| Formula | Space group | System | Method | net magnetic moment μ [Bohr magnetons per atom] |
|---|---|---|---|---|
| Mn2ZnTe3 | #164 | [0001] axis strained uniaxially by -1% | PBEsol | 1.3 |